First-principles data

At the r²SCAN+rVV10 level, SiH2I2 on unpassivated amorphous InGaZnO4 (coverage 0.86 per nm², reacted: split into SiH2I (on O) and I (on Zn), 1 I-Si bond opened) (remark: not checked against measurements; one small patch, and a learned potential made the glass; other products may be lower) shows a reactive adsorption energy from the gas (negative if exothermic) of -3.31 eV.
According to ωB97X-D3(BJ), gaseous PtBr3⁻ (singlet, anion of: platinum tribromide) has a harm. freq. (mode 1/6, ascending) of 63 cm⁻¹, a harm. freq. (mode 2/6, ascending) of 83 cm⁻¹, a harm. freq. (mode 3/6, ascending) of 83 cm⁻¹, a harm. freq. (mode 4/6, ascending) of 221 cm⁻¹, a harm. freq. (mode 5/6, ascending) of 254 cm⁻¹ and a harm. freq. (mode 6/6, ascending) of 278 cm⁻¹.